First-principles data

Within r²SCAN+rVV10 on rescaled rev-vdW-DF2 geometries, one antimony atom incorporated on the molybdenum sublattice of tetragonal MoSi2 at 5.0 Å below the silicon-terminated (112) face (remark: the same calculation in rev-vdW-DF2 missed its lab check on pure metals) is found to have an energy change on replacing one molybdenum atom with antimony drawn from gaseous SbH3 less 3/2 H2, the removed atom going to solid molybdenum of 4.82 eV.

substitutional Ag at a lattice site 4.0 Å below the stepped Mo(321) surface was studied in RPBE on rescaled rev-vdW-DF2 geometries (remark: the same calculation in rev-vdW-DF2 missed its lab check on pure metals), where its substitution energy of Ag for Mo relative to bulk Ag and bulk Mo equals 1.92 eV.

Rh in place of one Si atom 4.4 Å below the Si-terminated C54-TiSi2(111) surface (axes a < b < c) was studied in RPBE on rescaled rev-vdW-DF2 geometries (remark: the same calculation in rev-vdW-DF2 missed its lab check on pure metals; the clean surface is partly reconstructed), where its substitution energy of Rh for Si relative to bulk Rh and bulk Si equals 0.39 eV.

Within BEEF-vdW on rescaled rev-vdW-DF2 geometries, Ir(111) with one Ir atom 2.2 Å below the surface replaced by S (remark: the same calculation in rev-vdW-DF2 missed its lab check on pure metals) is found to have a substitutional formation energy E_f (μ_S from gaseous H2S minus H2, μ_Ir from bulk solid Ir) of 1.91 eV and an E_segr from a like site at 4.4 Å depth to this site (negative if exothermic) of -0.57 eV.